First-principles data

r²SCAN run on ordered PtS0.5Se1.5, In at the Pt position (next to 6 Se) in a sheet, site fraction 1/12 (remark: doubtful: the moment doesn't fit the electron count, so bands are partly filled on this k-mesh) finished: net spin magnetisation per cell = 0.897 μB, maximum local spin moment = 0.105 μB
PBEsol run on Mg2Sc2Pt3 (space group R-3m), neutral Sc on the Pt site (14-fold site), 49-site supercell finished: average DOS within approximately ±0.4 eV of the Fermi level = 0.504 states/eV per atom
r2SCAN+rVV10 run on RuIrO4 (space group I41md) finished: average DOS within approximately ±0.4 eV of the Fermi level = 0.451 states/eV per atom, mixing energy relative to RuO2 and IrO2 in the P42/mnm structure = -12.75 meV/atom
r²SCAN run on HfZr4C5 (space group I4/mmm), (110) surface, 9.3 Å film finished: surface energy σ = 1.76 J m-2
MACE-MPA-0 (machine-learned potential) run on Gd2YZn6Al6 (space group Fmmm) finished: transverse acoustic velocity vT in polycrystalline form = 2.988 km/s, Debye temperature ΘD from the average sound velocity = 371.3 K
HSE06 run on (010) AlNbO4 surface (space group P21212), slab thickness = 9.9 Å finished: surface energy σ = 1.17 J m-2
r²SCAN run on CdGa2Se2Te2 (space group C2), neutral Te on the Se site, 35-site supercell finished: average outward breathing displacement of the defect's nearest neighbours = 0.107 angstrom, maximum host-atom displacement = 0.152 angstrom
AM05 run on (11-20) Pt2SnBi surface (space group P-6m2), slab thickness = 4.2 Å (remark: doubtful) finished: average DOS within approximately ±0.2 eV of the Fermi level = 0.321 states/eV per atom
r²SCAN run on CePd2Si2, thin (100)-oriented layer, ≈8 Å thick, Ce → La substitution at the outermost Ce sites finished: average DOS within approximately ±0.2 eV of the Fermi level = 0.694 states/eV per atom, electron spin polarization in an energy window around EF = 17.41 %, maximum local spin moment = 0.771 μB
HSE06 run on LaPt3Al2 (space group Cmcm) (remark: doubtful: it includes the strain energy of another functional's geometry) finished: formation enthalpy = -1.23 eV/atom
r2SCAN+SOC run on (10-10) CaScSe2 surface (space group R-3m), slab thickness = 3.4 Å finished: vacuum work function = 3.97 eV
HSE06 run on (100) KLi2As surface (space group Pmmn), slab thickness = 8.9 Å finished: electron affinity (EA) = 2.36 eV